Task: estimate the evGW0@r2SCAN result for zinc-blende MgSe [F-43m, cubic].
Answer: calculated largest gap near EF 4.372 eV and calculated highest occupied to lowest unoccupied eigenvalue gap 4.372 eV
Experiment gives MgSe (F-43m) a band gap of 4.05 eV (zinc blende, 300 K).

Task: estimate the HSE06 hybrid DFT result for a neutral ytterbium vacancy in Bi2IO4Yb [P4/mmm, tetragonal] (32-atom cell, μi = μi(pure element)) (remark: doubtful: it includes the strain energy of another functional's geometry).
Answer: formation energy 11.89 eV

Task: estimate the HSE06 hybrid DFT result for an aluminum substitutional on gallium (site 1 of 2) in Ga6InP7 [R3, rhombohedral] (8.33% Al doping).
Answer: unit-cell parameter a 10.34 Å, c 9.561 Å, mean dopant-site bond length (CN = 4) 2.372 Å and volume change per atom -0.023 %

Task: estimate the DFT (PBEsol) result for S substituting for F (4-fold site) in Rb2KMnF6 [I4/m] (1 in 18).
Answer: calculated largest gap near EF 0.798 eV and calculated highest occupied to lowest unoccupied eigenvalue gap 0.798 eV